Si–O bond cleavage in Si(OH)2F-OSiH3 (a cluster model of SiO2) by HF2⁻ in aqueous solution, with 2 extra explicit water molecules and 1 M etchant, via an associative route | ωB97M-V/C-PCM//B3LYP-D4 (remark: this method missed its lab check; in ωB97M-V/SMD it lies below a neighboring minimum, so is no barrier from that side; the vibrations don't confirm a saddle) | ΔG of TS2 vs. separated reactants (H transfer, 25 °C) 23.2 kJ/mol
aqueous hydrolysis of the Si-O bond joining SiF3 and OSi(CH3)3 in a silylated-oxide or low-k-film cluster model, with water as the only reagent, model with 3 extra explicit waters, reacting associatively in pure water | r2SCAN-D4/SMD//B3LYP-D4 (remark: this method missed its lab check; in ωB97M-V/SMD it lies below a neighboring minimum, so is no barrier from that side) | ΔG of TS2 vs. separated reactants (H transfer, 25 °C) 13.7 kJ/mol
cleavage of the Ta–O bond by aqueous F⁻ in the TaO(OH)2-OTaO(OH)2 cluster model of Ta2O5, 2 additional explicit H₂O, etchant at 1 mol L⁻¹, path starting with binding of the new group at the metal center | r2SCAN-D4/SMD//B3LYP-D4 (remark: this method missed its lab check; in ωB97M-V/SMD it lies below a neighboring minimum, so is no barrier from that side; includes the metal's uptake of water; the metal may hold too few waters; forms with a further bridge, which can be much lower, were left out) | Gibbs free energy of TS2 (Ta–O bond cleavage) relative to the separated reactants at 25 °C -57.3 kJ/mol